Simulation summary

According to r2SCAN shifted to the HSE06 gap, K2Sn(BO3)2 (R-3m) has a long-wavelength index of refraction of 1.65, an optical permittivity ε_opt of 2.74, a real part of the complex refractive index at 589 nm of 1.67, a static electronic birefringence of 0.056, an optical birefringence at 589 nm of 0.060 and an Abbe's number of 63. At the r2SCAN+U shifted to the HSE06 gap level, vanadium fluorophosphate (P-1) shows a long-wavelength index of refraction of 1.94, an optical permittivity ε_opt of 3.75, a real part of the complex refractive index at 589 nm of 2.03, a static electronic birefringence of 0.254, an optical birefringence at 589 nm of 0.300 and an Abbe's number of 11. At the r2SCAN+rVV10 shifted to the HSE06 gap level, Rb2PaI2Cl4 (I4/mmm) shows a long-wavelength index of refraction of 1.73, an optical permittivity ε_opt of 2.98, a real part of the complex refractive index at 589 nm of 1.75, a static electronic birefringence of 0.048, an optical birefringence at 589 nm of 0.055 and an Abbe's number of 39. At the r2SCAN+rVV10 shifted to the HSE06 gap level, C9H14Br4 (P-1) shows a long-wavelength index of refraction of 1.75, an optical permittivity ε_opt of 3.06, a real part of the complex refractive index at 589 nm of 1.78, a static electronic birefringence of 0.052, an optical birefringence at 589 nm of 0.056 and an Abbe's number of 42.